DFT results

- Sn2GeSe6 (P-31m, No. 162), ultrathin sheet, 1L: PBE+D3(BJ) average nearest-neighbor distance ⟨dNN⟩ 2.620 Å, vertical height h between the lowest and highest atoms 3.140 Å, lattice parameter a 6.499 Å
- GaVC2 (P6_3mc, No. 186): PET-OMAD-S (machine-learned potential) cell volume per atom 12 Å3/atom